Computed values

We ran HSEsol on Mo$_{3}$S$_{4}$SeTe [Cm, monoclinic] and found that its calculated minimum direct band gap is 1.979 eV.

Experiment gives ZrO2 (phase not stated) an electron affinity of 2.5 eV. When the t-zirconium oxide(101) surface (11.8 Å thick film) is calculated with HSE06, the electron affinity is 2.47 eV.

We ran PBEsol on Y$_{2}$O$_{2}$BrCl [P4mm, tetragonal] (remark: doubtful: it includes the strain energy of another functional's geometry) and found that its energy relative to the composition-weighted average of YOCl and YOBr in their P4/nmm forms is 14.07 meV per atom.

When I substituting for Br in SbSeBr [Pnma] (1 in 8) is calculated with PET-OMat-S+D3(BJ) (machine-learned potential), the ΔE$_{sub}$ is 0.33 eV.